Computed values

- clean strained-Si (001) surface (2×1, +3.0% in-plane strain), reaction SiH2Cl2(g) → SiHCl2* + H* (dissociative adsorption) at the two atoms of one dimer (bare Si and bare Si), periodic surface cell, 2.51 nm²: r²SCAN+rVV10 zero-point correction to the activation barrier (from the adsorbed state) -0.02 eV, zero-point correction to the transition-state energy (relative to the separated reactants) -0.01 eV, zero-point correction to the adsorption energy before reaction 0.01 eV, zero-point correction to the reaction energy (from the separated reactants to the product) 0.02 eV